Calculated properties

Q: What does r2SCAN give for Ir substituting for Co in Heusler MnCo2Si [Fm-3m] (1 in 16)?
A: The lattice constant a is 5.618 Å, the mean distance from the doped site to its 8 nearest neighbours is 2.498 Å and the change in volume per atom is 1.788 %.

Task: estimate the r2SCAN result for vanadium incorporated on the zirconium sublattice in TaZrC₂ [R3̄m, No. 166] (1/8 substitution).
Answer: density of states within about 0.4 eV of the Fermi level 0.292 states/eV per atom

Task: estimate the PET-MAD-S 1.6 (machine-learned potential) result for the (110) surface of RuPt3 [P4/mmm] (9.7 Å film).
Answer: surface energy 2.22 J/m2

Q: What does r2SCAN give for the (111) surface of Y2FeGa6 [Fm-3m] (9.9 Å film)?
A: The surface energy is 1.11 J/m2.

Task: estimate the r²SCAN+D3(BJ) result for the (101̄0) facet of In₃CuCa₃Si₂ [P6̄2m, No. 189] (18.7 Å thick layer).
Answer: density of states within about 0.2 eV of the Fermi level 0.292 states/eV per atom

Q: What does PET-OMat-S (machine-learned potential) give for Mn₆V₅Si [Cmmm, No. 65]?
A: The energy of formation is -0.38 eV/atom.

Q: What does HISS give for rhombohedral NdOF [R-3m]?
A: The calculated band gap is 5.99 eV.

Q: What does HSE06 give for the (001) facet of AlSr₂O₄ [I4/mmm, No. 139] (12.4 Å thick layer) (remark: doubtful: it includes the strain energy of another functional's geometry)?
A: The surface energy is 0.57 J/m2.